We ran PBEsol on In2SeS (Pmn21) (remark: doubtful) and found that its c is 4.455 Å. We ran PBE on Ba2 O6 Ti1 Zr1 (#25) (remark: doubtful) and found that its c is 4.218 Å. We ran r²SCAN on HfMo2N3 (P63/mmc) (+2% biaxial strain in the (11-20) plane) and found that its c is 17.55 Å, its density ρ is 10.53 g/cc, its average nearest-neighbor distance is 2.223 Å, its distance from hafnium to the closest atom in its first coordination shell is 2.266 Å, its distance from Hf to its farthest first-shell neighbor is 2.279 Å and its strain component in the direction normal to (11-20) is -1.386 %. We ran PBE on InAlO3 (R3c) (+0.5% biaxial strain in the (10-10) plane) and found that its c is 13.59 Å, its density ρ is 5.937 g/cc, its average nearest-neighbor distance is 1.953 Å, its distance from oxygen to the closest atom in its first coordination shell is 1.906 Å, its distance from O to its farthest first-shell neighbor is 2.305 Å and its strain component in the direction normal to (10-10) is -0.324 %.